Simulation summary

Within HSE06, H in an interstitial position complexed with N in an interstitial position (H_i–N_i) in monoclinic HfO2 (spin-polarized, total moment 1 μB at charge state +1 and 0 μB at charge state 0, not the lowest-energy structure but a metastable one at charge state 0) (remark: one charge is never the lowest (negative U); the host also self-traps holes; such energies were too low in their lab check) is found to have a vertical emission energy for radiative capture of a hole by the defect in charge state 0 of 0.73 eV and a vertical photoionization energy for hole emission from charge state +1 of 3.64 eV.